Simulation summary

Calculations on the reaction IrO(Cp)* → IrO* + (Cp)* on Ir(211) with rev-vdW-DF2 (remark: this method missed its lab check; no saddle, as the path falls straight to the products; the top lies below the separated reactants or products) yield a peak energy of the proposed reaction pathway with respect to the adsorbed reactant of -0.08 eV.
With r²SCAN+rVV10//rev-vdW-DF2, we obtain for the decomposition of chemisorbed or physisorbed SiH2I2 to surface-bound SiHI2 and H on Co/Si-terminated CoSi2(110) (remark: the same calculation in rev-vdW-DF2 missed its lab check; it probably has a faster way to split; no saddle was found on the path) a peak energy of the proposed reaction pathway with respect to the adsorbed reactant of 0.26 eV and a maximum energy along the proposed reaction path, relative to the gas-phase reactant of -0.80 eV.
With r²SCAN+rVV10//rev-vdW-DF2, we obtain for SiH2* -> SiH* + H* on IrSi(011) with Si termination, in the b < a < c setting (remark: the same calculation in rev-vdW-DF2 missed its lab check; no saddle, as the path falls straight to the products) a peak energy of the proposed reaction pathway with respect to the adsorbed reactant of 0.35 eV.
With optB88-vdW//rev-vdW-DF2, we obtain for H atom transfer from adsorbed SiHBr3 to the Si-terminated NbSi2(10-12) surface, leaving SiBr3* (remark: the same calculation in rev-vdW-DF2 missed its lab check; no saddle was found on the path) a peak energy of the proposed reaction pathway with respect to the adsorbed reactant of 0.02 eV and a maximum energy along the proposed reaction path, relative to the gas-phase reactant of -0.54 eV.